Simulation summary

compound & symmetry & case & theory & result \\
\hline
(110) orthorhombic Ga1 Nb2 Rh1 surface & Pmmm & film thickness 11.6 Å & DFT-PBEsol & mean density of states in a window of roughly ±0.2 eV centred on E$_{F}$ 0.731 states/eV per atom \\
Ga3PAsSb & P3m1 & (11-20) surface, 4.1 Å film & DFT-PBE & E$_{vac}$ − E$_{CBM}$ 3.8 eV \\